DFT results

compound  symmetry  system  method  remark  result
monoclinic CaSe$_{2}$  C2/c, No. 15  -  PET-OMAD-S (machine-learned potential)  -  cell volume per atom 25 Å^3/atom
Zr3Ti3Te4  Amm2  -  rVV10  -  cell volume per atom 25 Å^3/atom
tetragonal Pt$_{2}$RhTa  P4/mmm, No. 123  -  TM  -  cell volume per atom 15 Å^3/atom
Ca2OTe  P4/nmm  -  PBEsol  without LO-TO splitting  highest optical phonon frequency at Γ 419 cm-1
monoclinic Li$_{2}$Se$_{4}$SnTh  P2/m, No. 10  -1% biaxial strain in the (001) plane  DD-r²SCANH  -  calculated E$_{gap}$ 1.5 eV
tetragonal BiNbTiV  I4/mmm, No. 139  +1% biaxial strain in the (100) plane  MGGAC  -  density of states within about 0.2 eV of the Fermi energy 0.704 states/eV per atom
MgY2O4  Cmcm  -  r2SCAN  -  maximum zone-centre vibrational frequency of the computational cell 589.8 cm-1
monoclinic CdMg$_{2}$S$_{4}$Zn  Cm, No. 8  -  DD-r²SCANH  -  calculated E$_{gap}$ 4.2 eV
trigonal MgO$_{6}$TeZr  P312, No. 149  +2% biaxial strain in the (11-20) plane  LDA  -  calculated E$_{gap}$ 2.4 eV
rhombohedral Sb$_{2}$SnTe$_{4}$  R$\bar{3}$m, No. 166  -0.5% uniaxial strain along [1-100]  LC-ωPBE  -  calculated E$_{g}$^dir 3.462 eV
tetragonal CaRuSi$_{2}$Zn  I$\bar{4}$m2, No. 119  -  MACE-MPA-0 (machine-learned potential)  -  B$_{0}$ 109 GPa
tetragonal AgGaZn$_{2}$  P4/mmm, No. 123  -  r2SCAN  doubtful  average v$_{F}$ 11.62 10⁵ m/s